Computed values

r2SCAN+U predicts that TiV2O4 (C2/m) has a largest atom-resolved magnetic moment of 1.87 μ_B, a net magnetization of 0.00 T, an abs(P(E_F)) of 0.00 % and an E(lowest non-FM order) − E(FM) of -128 meV per magnetic atom.
r2SCAN predicts that FeCo7 (Im-3m) has a largest atom-resolved magnetic moment of 3.00 μ_B, a net magnetization of 2.15 T, an abs(P(E_F)) of 69 % and an E(lowest non-FM order) − E(FM) of 187 meV per magnetic atom.
r2SCAN predicts that Tm2NpO6 (P42/mnm) (remark: 4f moments left out; the magnetic order is undecided) has a largest atom-resolved magnetic moment of 1.03 μ_B, a net magnetization of 0.00 T and an E(lowest non-FM order) − E(FM) of 0.0 meV per magnetic atom.
r2SCAN predicts that Mg2Sc3CrS8 (R-3m) has a largest atom-resolved magnetic moment of 2.80 μ_B, a net magnetization of 0.00 T and an E(lowest non-FM order) − E(FM) of -5 meV per magnetic atom.
r2SCAN predicts that FeAlGe (I4mm) has a largest atom-resolved magnetic moment of 1.56 μ_B, a net magnetization of 0.00 T, an abs(P(E_F)) of 0.00 % and an E(lowest non-FM order) − E(FM) of -16 meV per magnetic atom.
r2SCAN predicts that VMoO3 (R3c) has a largest atom-resolved magnetic moment of 1.53 μ_B and a net magnetization of 0.00 T.
r2SCAN+U predicts that manganese(II) fluoride (Pbcn) has a largest atom-resolved magnetic moment of 4.23 μ_B, a net magnetization of 0.00 T and an E(lowest non-FM order) − E(FM) of -18 meV per magnetic atom. In experiments on MnF2 (rutile, P42/mnm), the ordered moment is 5 μB (for Mn).
r2SCAN+rVV10 gives NbTe5 (Cmcm) a largest atom-resolved magnetic moment of 0.46 μ_B, a net magnetization of 0.00 T, an abs(P(E_F)) of 0.00 % and an E(lowest non-FM order) − E(FM) of -8 meV per magnetic atom.
r2SCAN predicts that LaCu3Si2 (P6/mmm) (remark: the magnetic order is undecided) has a largest atom-resolved magnetic moment of 0.06 μ_B, a net magnetization of 0.02 T and an abs(P(E_F)) of 13 %.
r2SCAN gives LaCr4Al8 (I4/mmm) a largest atom-resolved magnetic moment of 3.02 μ_B, a net magnetization of 0.00 T, an abs(P(E_F)) of 0.00 % and an E(lowest non-FM order) − E(FM) of -403 meV per magnetic atom.
r2SCAN gives FeGa (P4/mmm) a largest atom-resolved magnetic moment of 2.61 μ_B, a net magnetization of 0.00 T, an abs(P(E_F)) of 0.00 % and an E(lowest non-FM order) − E(FM) of -134 meV per magnetic atom.
r2SCAN+U predicts that Ba16ZnSc7Mo8O48 (I4mm) has a largest atom-resolved magnetic moment of 0.55 μ_B, a net magnetization of 0.07 T and an E(lowest non-FM order) − E(FM) of 2.7 meV per magnetic atom.